zirconium interstitial in amorphous Si$_3$N$_4$, net charge +3, mean of per-cell minimum-energy sites | r²SCAN (remark: this method missed its lab check; a learned potential made the glass; the guest binds to a flaw of the glass in some cells) | distance from Zr to its nearest atom: 2.06 Å
Si (Fd$\bar{3}$m), Zr dopant on the Si lattice site at the Shockley partial with 90° between its line and Burgers vector, Burgers vector 1/6⟨112⟩, line along ⟨110⟩, glide plane (111), core structure: glide set, with the single-period reconstruction, one defect per 15.4 Å of line | r²SCAN | distance from Zr to its nearest atom (in the bulk, charge 0): 2.54 Å | Löwdin charge of Zr (in the bulk, charge 0): 0.62 e | relaxation volume (in the bulk, charge 0): 6.6 Å³
interstitial Zr in a-SiCN:H with 39 at.% H, net charge +1, mean of per-cell minimum-energy sites | r²SCAN (remark: this method missed its lab check; the glass is a bond-switching model) | distance from Zr to its nearest atom: 1.96 Å